Simulation summary

## MgHg3ZnTe5 (space group Imm2, No. 44), (1 0 0) surface plane, 9.1 Å thick layer
HSE06 hybrid DFT results
calculated direct band gap: 1.723 eV

## AuIn (space group P4/mmm, No. 123), (1 1 0) surface plane, 7.8 Å thick layer
GGA-PBEsol results
average nearest-neighbour interatomic distance: 2.922 Å
separation of the film's two opposite outermost atomic planes: 5.296 Å
minimum interatomic distance: 2.922 Å

## ordered W0.75Mo0.25Si2 (space group P2/m, No. 10), arsenic substitutional on silicon (site 1 of 4), 12.5% As-doped
LAK results
electronic density of states near the Fermi level (within about 0.4 eV): 0.194 states/eV per atom

## Fe5Ni (space group Cmmm), (010) surface, 12.1 Å film
GGA-PBE results
average nearest-neighbour interatomic distance: 2.445 Å
separation of the film's two opposite outermost atomic planes: 9.993 Å
minimum interatomic distance: 2.420 Å